Computed values

compound & space group & method & result \\
\hline
CaBePH & P3m1 & PBEsol+D3(BJ) & calculated direct gap E$_{g}$,dir 1.782 eV \\
TiV$_{3}$W$_{8}$ & P-4m2 & GGA-PBEsol & calculated E$_{g}$ 0.0 eV \\